r2SCAN gives Fe<sub>6</sub>GaGe (space group P4/mmm, tetragonal) a R at λ = 450 nm of 51 %, a R at λ = 550 nm of 52 %, a R at λ = 633 nm of 53 % and a R at λ = 650 nm of 52 %.

r2SCAN predicts that TiGa<sub>2</sub> (space group Cmmm, orthorhombic) has a titanium 3d density of states at the Fermi energy per eV per titanium atom of 0.76, a gallium 4s density of states at the Fermi energy per eV per gallium atom of 0.025 and a gallium 4p density of states at the Fermi energy per eV per gallium atom of 0.11.